## GdRuC2 (space group Cmcm)
r2SCAN meta-GGA results
real dielectric function ε_1(633 nm): 4.1
imaginary relative permittivity (2nk) at 633 nm: 17

## Al1 Mo1 O6 Sr2 (space group I4/mmm)
r2SCAN+U results
m*_DOS (electrons): 2.4 mₑ
effective conduction band density of states (300 K): 9.2e+19 cm^-3
ΔE to next CB (same spin): 0.13 eV
hole mass: 2.4 mₑ
valence band DOS mass: 3.4 mₑ
N_V (300 K): 1.6e+20 cm^-3

## C11H8N3NiS4 (space group P-1)
r2SCAN+rVV10 results
effective electron mass at 22° to the [1−10] direction: 14 mₑ
effective electron mass at 11° to the [01−1] direction: 21 mₑ

## Ni2 Y3 (space group Cmmm)
r2SCAN meta-GGA results
ħω_p: 3.32 eV
RMS Fermi velocity: 3.44 ×10⁵ m/s
bulk resistivity × electron mean free path: 17.1 ×10⁻¹⁶ Ω m²
minimum plasma energy ħω_p: 2.62 eV
maximum plasma energy ħω_p: 3.93 eV
product of bulk resistivity and mean free path (ρ_0λ) along the optimal axis: 12.8 ×10⁻¹⁶ Ω m²